Calculated properties

lanthanum yttrium tantalum oxide (LaYTa$_2$O$_8$) (P2, No. 3), neutral Ta self-interstitial (Ta$_{\mathrm{i}}$), 24-atom cell, from the pure elements | DFT-LDA (remark: doubtful: it includes the strain energy of another functional's geometry) | formation energy: 3.82 eV
pyrochlore lanthanum dititanate, Sb atom occupying a Ti lattice site (Sb$_{\mathrm{Ti}}$), 1 in 8 | PET-OMat-S (machine-learned potential) | substitution energy: 4.73 eV
BN (Fmm2), sheet, 3 layers | rev-vdW-DF2 | ionization energy: 5.88 eV
thallium vanadium selenide (Tl$_3$VSe$_4$) (I-43m, No. 217), P atom occupying a Se lattice site (P$_{\mathrm{Se}}$), 6.25% P | DFT (PBEsol) | lattice constant a: 7.612 Å | mean distance from the doped site to its nearest neighbour: 2.249 Å | change in volume per atom: -1.436 %
MoReS4 (C2/m), sheet, 5 layers | DFT-LDA | density of states within about 0.2 eV of the Fermi level: 0.449 states/eV per atom
gallium aluminum antimonide (Ga$_5$Al$_2$Sb$_7$) (Imm2, No. 44) | r2SCAN meta-GGA | lattice constant a: 4.352 Å | lattice constant b: 30.41 Å | lattice constant c: 6.141 Å
PtSnS$_2$Se$_2$ (P3m1, No. 156), neutral Se monovacancy (V$_{\mathrm{Se}}$) (next to 3 Sn), 24-atom cell | r2SCAN+D3(BJ) | computed widest gap near the Fermi level: 0.964 eV | computed gap between filled and empty levels: 0.964 eV
Cs3RbLi2In2Cl12 (R3m) | r2SCAN meta-GGA | electron effective mass: 0.85 electron masses